Computed values

crystal & symmetry & system & method & remark & work function [eV] \\
\hline
trigonal YScCu2Ga2(11-20) surface & P-3m1 & 4.2 Å thick & PBEsol & - & 4.02 \\
monoclinic La6PS5(010) surface & C2/m & 12.4 Å thick & PBEsol & - & 2.28 \\
rhombohedral Sc2N(11-20) surface & R-3m & 9.6 Å thick & HSE06 & - & 3.20 \\
ZrNiAl-type LaPdSn(10-10) surface & - & 19.7 Å thick & PBEsol & - & 2.81 \\
tetragonal NiGe(001) surface & P4/nmm & 14.4 Å thick & PBEsol & - & 4.64 \\
La2Rh2Bi & P4/mbm & (100) surface, 7.7 Å film & PBEsol & - & 2.91 \\
LaZnAsN & P63mc & (11-20) surface, 6.0 Å film & HSE06 & - & 4.23 \\
tetragonal BaYCo4P4(101) surface & P4/mmm & 3.5 Å thick & TASK & doubtful & 4.02 \\
tetragonal TiCu4(100) surface & I4/m & 11.6 Å thick & HSE06 & - & 4.40 \\
cubic SnCoGe(110) surface & F-43m & 14.5 Å thick & LDA & - & 4.79 \\
rhombohedral Zr3O(10-10) surface & R-3c & 8.1 Å thick & r2SCAN & - & 3.10 \\
Nb5In & P4/mmm & (110) surface, 9.6 Å film & PBEsol & - & 4.65 \\